Calculated properties

[DFT (PBE)] manganese(II) oxide (MnO), slab model of the (001) surface, thickness: approx. 11 Å (remark: not the ground state): magnetic moment per atom = 2.43 μ_B/atom
[PW91] VSnS₄ (space group C2/m), 2D form, 2-layer stack: magnetic moment per atom = 0.11 μ_B/atom
[DFT (PBEsol)] Fe₂CoPt (space group Cmcm), (0 0 1)-oriented surface, film 4.1 angstroms in thickness: magnetic moment per atom = 2.04 μ_B/atom
[DFT (PBEsol)] KTiSe2 (space group R3m): magnetic moment per atom = 0.21 μ_B/atom
[DFT (r2SCAN)] CrNiTe₂ (space group P-3m1), (11-20)-oriented surface, film 8.0 angstroms in thickness (remark: doubtful): magnetic moment per atom = 0.90 μ_B/atom
[DFT (PBE)] ScBi2FeO6 (space group R3) (remark: not the ground state): magnetic moment per atom = 0.50 μ_B/atom
[rev-vdW-DF2] MnFeCl₄ (space group C2/m): magnetic moment per atom = 1.50 μ_B/atom
[DFT (LDA)] NiFe, slab model of the (101) surface, around 10 angstroms thick, outermost iron swapped out for manganese: magnetic moment per atom = 1.65 μ_B/atom
[DFT (PBE)] CoPd (space group R-3m): magnetic moment per atom = 1.10 μ_B/atom [expt.: CoPd (phase not stated): saturation moment per atom 1.16 μB]
[r2SCAN+D3(BJ)] Cs₂MoTlF₆ (space group Fm-3m), (1 1 0)-oriented surface, film 13.5 angstroms in thickness: magnetic moment per atom = 0.30 μ_B/atom
[DFT (LDA)] BiI3-type vanadium(III) bromide: magnetic moment per atom = 0.50 μ_B/atom
[DFT (LDA)] CsMn₂P₂ (space group I4/mmm): magnetic moment per atom = 0.74 μ_B/atom
[DFT (PBEsol)] CoPt₂Ni₂ (space group Imm2): magnetic moment per atom = 0.79 μ_B/atom
[DFT (LDA)] Ni₂MnGa (space group I4/mmm): magnetic moment per atom = 0.98 μ_B/atom [expt.: Ni2MnGa (Fm-3m): saturation moment per atom 1.05 μB]
[DFT (PBEsol)] FeCoNi (space group Imm2), (010) surface, 7.0 Å film: magnetic moment per atom = 1.74 μ_B/atom
[DFT (PBEsol)] CoFe (space group Imma): magnetic moment per atom = 2.16 μ_B/atom [expt.: CoFe (CsCl type (B2), Pm-3m): saturation moment per atom 2.35 μB (atomically ordered)]
[DFT (PBE)] CaMn5S6 (space group C2/m) (remark: not the ground state): magnetic moment per atom = 1.99 μ_B/atom
[DFT (PBE)] DyFe₂Ge₂ (space group I4/mmm), (1 0 0)-oriented surface, film 4.0 angstroms in thickness: magnetic moment per atom = 1.67 μ_B/atom
[PW91] cubic elpasolite Rb₂KCrF₆, (1 1 0)-oriented surface, film 9.5 angstroms in thickness: magnetic moment per atom = 0.30 μ_B/atom
[DFT (PBEsol)] Cr₂VAs₂I₂ (space group C2/m), (0 0 1)-oriented surface, film 6.1 angstroms in thickness: magnetic moment per atom = 1.28 μ_B/atom
[DFT (PBEsol)] TiVFe₂ (space group P4/mmm), (1 1 0)-oriented surface, film 6.1 angstroms in thickness: magnetic moment per atom = 0.03 μ_B/atom
[DFT (PBE)] FePt₂Ni (space group P4/mmm), (1 1 0)-oriented surface, film 5.8 angstroms in thickness: magnetic moment per atom = 1.17 μ_B/atom
[DFT (PBEsol)] MnFe2Si (space group Fm-3m), (110) surface, 7.8 Å film (remark: doubtful): magnetic moment per atom = 0.38 μ_B/atom
[DFT (r2SCAN)] ordered MnGa₀.₅Al₀.₅ (space group Pmmm), (1 1 0)-oriented surface, film 10.9 angstroms in thickness: magnetic moment per atom = 1.52 μ_B/atom